formula  symmetry  system  functional  remark  result
rock-salt scandium monoselenide  Fm-3m  -  r2SCAN-L  -  DOS within ~0.4 eV of EF 0.639 states/eV per atom
Mg2InBi  P4/mmm  -  PBEsol  -  DOS within ~0.4 eV of EF 0.390 states/eV per atom
InAl5  P4/mmm  -  r2SCAN  -  cell length a 2.939 Å; lattice parameter c 12.22 Å; ρ 3.928 g/cm³; nearest-neighbor distance averaged over all atoms 2.825 Å; shortest interatomic distance d_min 2.795 Å
Y3Pt2Au3  P31m  Gd_Y, 1 of 9 replaced  AM05+U  -  DOS within ~0.4 eV of EF 0.561 states/eV per atom; electron spin polarization in an energy window around EF 1.81 %; net μ_spin per cell 7.242 μB; largest atomic spin magnetic moment 6.922 μB
TaCo4Al5  P4/mmm  -  vdW-DF-cx  -  DOS within ~0.2 eV of EF 0.490 states/eV per atom
SrSc2In3  P4/mmm  -  PBEsol  -  DOS within ~0.4 eV of EF 0.716 states/eV per atom
barium metaniobate (BaNb2O6)  Pbam  Re_Nb, 1 of 8 replaced  LDA  doubtful: the moment doesn't fit the electron count, so bands are partly filled on this k-mesh  net μ_spin per cell 1.892 μB; largest atomic spin magnetic moment 1.090 μB
MgScRhPt  F-43m  (110) surface, 6.7 Å film  PET-MAD-S 1.6 (machine-learned potential)  -  surface energy γ 1.6 J/m^2
Nb2VO6  P4_2/mnm  neutral Va_O (site 1 of 2), 36-atom cell, μi = μi(pure element)  HSE06  not the ground state; doubtful: it includes the strain energy of another functional's geometry  formation energy 6.1 eV
Sc4TiN4(100) slab  I4/m  13.9 Å thick  HSE06  -  DOS within ~0.2 eV of EF 0.323 states/eV per atom
rock-salt yttrium nitride  -  F_N, 1 of 16 replaced  PBEsol  -  calculated HOMO-LUMO energy gap ΔEHL 0.000 eV
AuCu3-type YSn3(111) slab  -  10.7 Å thick  r2SCAN  -  WF 3.9 eV
Ca2InGaN2  P4mm  neutral H interstitial, 24-atom cell, from the pure elements  r2SCAN+SOC  doubtful: it includes the strain energy of another functional's geometry  formation energy -0.4 eV
YCuAl  P31m  Pb_Al, 1 of 9 replaced  HSE06  -  substitutional energy 0.2 eV
Cs3KV4N8  P-4m2  -  HSE06  -  E_form -0.8 eV/atom
MnAl2Ge  -  (001) film, about 8 Å thick (on the ordered crystal's own axes)  HSE06  -  DOS within ~0.2 eV of EF 0.342 states/eV per atom; largest atomic spin magnetic moment 3.034 μB